DFT-LDA gives Sr$_2$CuO$_3$ (distrontium cuprate) (space group Immm) (+1% biaxial strain in the (010) plane) an average DOS within approximately ±0.2 eV of the Fermi level of 0.117 states/eV per atom, an energy relative to the unstrained structure of 2.005 meV atom⁻¹ and an average in-plane stress (tensile positive) of 2.213 GPa.
DFT (PBEsol) gives GeNb$_2$O$_8$Sr (space group C2/m) (remark: without LO-TO splitting) a highest phonon wavenumber at q = 0 (without LO–TO splitting) of 900 cm^-1.
DFT (r2SCAN) gives Cu$_4$Ti (space group I4/m) a mean atomic volume of 12 Å^3/atom.
MACE-MPA-0 (machine-learned potential) gives Cu$_3$S$_4$Zr (space group P$\bar{4}$3m) a mean atomic volume of 22 Å^3/atom.
hybrid DFT (HSE06) predicts that InNa$_2$S$_4$Sc (space group P$\bar{3}$m1) has a mean atomic volume of 21 Å^3/atom.
DFT (PBEsol) predicts that Ge$_4$S$_2$SeTe (space group R3m) (remark: doubtful: the cell's symmetry or starting geometry may have kept it from a lower structure) has a crystal density of 5.492 g/cm3, a mean NN distance of 2.742 Å, a unit-cell parameter a of 3.922 Å, a cell parameter along the c axis of 38.22 Å and a Ge-site bond length averaged over the 6 nearest neighbours of 2.771 Å.
DFT (r2SCAN) gives AlB$_3$GaN$_5$ (space group R3m) (at 10 GPa) a mean atomic volume of 8 Å^3/atom.
DFT (PBEsol) gives GaIn$_3$N$_3$Sb (space group Pmm2) (remark: without LO-TO splitting) a highest phonon wavenumber at q = 0 (without LO–TO splitting) of 577 cm^-1.
DFT (PBEsol) gives AgBaLaS$_2$Se (space group Cmcm) an average electron effective mass of 1.06 m0.
DFT (PBEsol) predicts that GeMg$_4$Se$_5$ (space group I4/m) has a bulk modulus B of 65 GPa.
DFT (PBEsol) predicts that half-Heusler TaCoSn (space group F-43m) has a mean atomic volume of 17 Å^3/atom.
DFT (PBEsol) predicts that Ag$_4$CaP$_2$ (space group Cmmm) (-0.8% biaxial strain in the (001) plane) has an average DOS within approximately ±0.2 eV of the Fermi level of 0.242 states/eV per atom, an energy relative to the unstrained structure of 1.012 meV atom⁻¹ and an average in-plane stress (tensile positive) of -1.181 GPa.
evGW0@PBEsol predicts that Li2AlH5 (space group P4/mmm) has a computed smallest direct gap of 4.358 eV.
DFT (r2SCAN) gives S$_2$Se$_3$TeZn$_6$ (space group P1) (-0.75% uniaxial strain along [001]) a lowest zone-center optical phonon frequency (negative if imaginary) of 56.90 cm^-1, an average high-frequency dielectric constant of 6.370 and a directionally averaged long-wavelength refractive index of 2.524.
hybrid DFT (HSE06) predicts that HfHgS2 (space group R-3m) has a computed energy gap of 0.3 eV.
DFT (r2SCAN) predicts that Cd$_2$HgS$_4$Zn (space group R3m) (+1% uniaxial strain along [1-100]) has a mean atomic volume of 24 Å^3/atom.
rVV10 gives PtS$_3$SnTe (space group P3m1) a bulk modulus B of 44 GPa.
HISS gives C$_4$Cd$_3$Mg$_5$ (space group P$\bar{4}$3m) a bulk modulus B of 107 GPa.
SevenNet-l3i5 (machine-learned potential) gives NiPt (space group R-3m) (on the lattice of RuPt) a lowest zone-center optical phonon frequency (negative if imaginary) of 39.36 cm^-1.
DFT (r2SCAN) gives Rb3LuBr4Cl2 (space group P-1) (remark: doubtful) a hole effective mass (harmonic mean over directions) of 5.326 m0.
rSCAN gives AuPdTi$_2$ (space group Fm$\bar{3}$m) (remark: doubtful: it includes the strain energy of another functional's geometry) a formation energy of -0.4 eV per atom.
hybrid DFT (HSE06) gives Si$_5$Sn (space group P2/m) a computed energy gap of 0.5 eV.
HSE12s predicts that Fe2AlSi (space group Fm-3m) has a mean atomic volume of 10 Å^3/atom.
hybrid DFT (HSE06) gives Al$_2$Mg$_2$Sr (space group I4/mmm) an average DOS within approximately ±0.2 eV of the Fermi level of 0.427 states/eV per atom.
rVV10 gives Pt$_2$SSe$_3$ (space group P$\bar{3}$m1) (remark: without LO-TO splitting) a highest phonon wavenumber at q = 0 (without LO–TO splitting) of 297 cm^-1.
PET-OMat-S (machine-learned potential) gives Ba$_4$GaIn$_5$Si$_2$ (space group Imm2) a formation energy of -0.4 eV per atom.
hybrid DFT (HSE06) gives In4AsPSb2 (space group Cm) a mean atomic volume of 31 Å^3/atom.
TM predicts that InRuZr$_2$ (space group P4/mmm) (at 8 GPa) has an average DOS within approximately ±0.2 eV of the Fermi level of 0.763 states/eV per atom and an average v$_F$ of 2.877 10⁵ m/s.
SOGGA predicts that CSi$_6$Sn (space group Pm) (-2.25% biaxial strain in the (100) plane) has an energy relative to the unstrained structure of 13.76 meV atom⁻¹ and an average in-plane stress (tensile positive) of -5.532 GPa.
PET-OMAD-S (machine-learned potential) gives TiTa2CN2 (space group P-3m1) a mean atomic volume of 10 Å^3/atom.
SevenNet-0 (machine-learned potential) gives As$_3$Ga$_2$In$_2$Sb (space group P3m1) (at 1.5 GPa) (remark: without LO-TO splitting) a highest phonon wavenumber at q = 0 (without LO–TO splitting) of 223 cm^-1.
DD-r2SCANH+SOC gives Ga$_2$Te$_3$ (digallium tritelluride) (space group I4$_1$md) a computed energy gap of 1.8 eV. In the lab, Ga2Te3 (F-43m) shows a band gap of 1.1 eV (298 K).